Calculated properties

[DFT-r2SCAN] copper (Fm-3m), pair of substitutional tungsten (replacing copper) and interstitial boron atoms, 108-site supercell, pair separation 2.04 Å, 4 common host neighbors, B coordinated by 5 Cu (remark: not checked against measurements; the lone B has another site of nearly the same energy): pair binding energy (positive when binding is favorable) = 0.578 eV